First-principles data

ωB97M-V//ωB97X-D3(BJ) run on gaseous TeOBr, name: bromooxotellurium (remark: not checked against measurements; a ground state's spin is unsure) finished: adiabatic electron affinity = 2.29 eV, anion vertical detachment energy = 2.40 eV
PBE0-D3(BJ)//ωB97X-D3(BJ) run on gaseous dmamp, name: 1-dimethylamino-2-methyl-2-propoxyl radical (remark: this method's mean absolute error is over its lab check's limit) finished: adiabatic electron affinity = 1.74 eV
CCSD(T)//ωB97X-D3(BJ) run on gaseous SiF3(NHMe), name: trifluoro(methylamino)silane (remark: not checked against measurements; the ion is at best metastable; a dipole-bound anion wouldn't show in this basis) finished: adiabatic electron affinity = -0.92 eV
PBE0-D3(BJ)//ωB97X-D3(BJ) run on gaseous SiHCl2, name: dichlorosilyl radical (remark: this method's mean absolute error is over its lab check's limit) finished: adiabatic electron affinity = 2.22 eV
ωB97M-V//ωB97X-D3(BJ) run on gaseous CH3CH2CH2O (remark: not checked against measurements) finished: adiabatic electron affinity = 1.63 eV
B2GP-PLYP-D3(BJ)//ωB97X-D3(BJ) run on gaseous SnMe3(SiH3), name: trimethyl(silyl)tin (remark: not checked against measurements; the ion is at best metastable) finished: adiabatic electron affinity = -0.32 eV, anion vertical detachment energy = 0.91 eV
B2GP-PLYP-D3(BJ)//ωB97X-D3(BJ) run on gaseous GeH3(OtBu), name: (tert-butoxy)germane (remark: not checked against measurements; the ion is at best metastable) finished: adiabatic electron affinity = -0.75 eV, anion vertical detachment energy = 1.11 eV
B2GP-PLYP-D3(BJ)//ωB97X-D3(BJ) run on gaseous TaO(NH2)3, name: triamidooxotantalum (remark: not checked against measurements; the ion is at best metastable; a dipole-bound anion wouldn't show in this basis) finished: adiabatic electron affinity = -0.42 eV
B2GP-PLYP-D3(BJ)//ωB97X-D3(BJ) run on gaseous VI2, name: vanadium diiodide (remark: not checked against measurements; an electronic state is unsure) finished: adiabatic electron affinity = 1.99 eV
B2GP-PLYP-D3(BJ)//ωB97X-D3(BJ) run on gaseous SbH2(NHMe), name: dihydrido(methylamido)antimony (remark: not checked against measurements; the ion is at best metastable) finished: adiabatic electron affinity = -0.39 eV, anion vertical detachment energy = 0.64 eV
PBE0-D3(BJ)//ωB97X-D3(BJ) run on gaseous NbCl, name: niobium monochloride (remark: not checked against measurements; a ground state's spin is unsure) finished: adiabatic electron affinity = 1.11 eV, anion vertical detachment energy = 1.26 eV
B2GP-PLYP-D3(BJ)//ωB97X-D3(BJ) run on gaseous CF3CH2OH, name: 2,2,2-trifluoroethanol (remark: not checked against measurements; the ion is at best metastable) finished: adiabatic electron affinity (the anion is in loosely held pieces) = -0.17 eV, anion vertical detachment energy (the anion is in loosely held pieces) = 4.94 eV
B2GP-PLYP-D3(BJ)//ωB97X-D3(BJ) run on gaseous As2H4, name: diarsane (remark: not checked against measurements) finished: adiabatic electron affinity = 0.03 eV, anion vertical detachment energy = 0.73 eV
B2GP-PLYP-D3(BJ)//ωB97X-D3(BJ) run on gaseous MoCp(CO)2(NO), name: dicarbonyl(cyclopentadienyl)(nitrosyl)molybdenum (remark: not checked against measurements; spin-contaminated) finished: adiabatic electron affinity = 0.26 eV, anion vertical detachment energy = 1.05 eV
r2SCAN-D4//ωB97X-D3(BJ) run on gaseous SO2Cl, name: chlorodioxosulfur (remark: this method's mean absolute error is over its lab check's limit) finished: adiabatic electron affinity = 3.93 eV
B2GP-PLYP-D3(BJ)//ωB97X-D3(BJ) run on gaseous AlMe2(NH2), name: amidodimethylaluminium (remark: not checked against measurements; more diffuse functions might bind the anion more; the ion is at best metastable) finished: adiabatic electron affinity = -0.35 eV, anion vertical detachment energy = 0.22 eV